compound	system	theory	remark	lowest segregation energy, referenced to a substitutional site in bulk NiAl (negative values favour segregation) [eV]
Ru→Al substitution (Ru in place of Al) at the Σ3 (111)[1-10] symmetric tilt GB in CsCl-structure NiAl	solute coverage of one atom per 0.57 nm²	r²SCAN	not checked against measurements	-0.62